According to MACE-MPA-0 (machine-learned potential), Pd7Sn (Fm-3m, no. 225) has an E_f of -0.25 eV per atom.
According to SCAN, RbTaSe2 (P-6m2) has an E_f of -0.95 eV per atom.
According to vdW-DF2, CaCu2Zn3 (P6/mmm, no. 191) has an E_f of -0.32 eV per atom.
At the MACE-MPA-0 (machine-learned potential) level, AgCu2AsSe4 (Pmn21, no. 31) shows an E_f of -0.14 eV per atom.
According to r²SCAN+SOC, HfIr5Al4 (P4/mmm, no. 123) has an E_f of -1.03 eV per atom.
At the PET-OMat-S (machine-learned potential) level, Ca3SnPb2Te6 (C2/m, no. 12) shows an E_f of -1.01 eV per atom.
According to r²SCAN, Pb2SbAsO4I2 (Amm2, no. 38) has an E_f of -1.18 eV per atom.
At the mBEEF level, BaLaCoSe4 (I4mm, no. 107) shows an E_f of -1.44 eV per atom.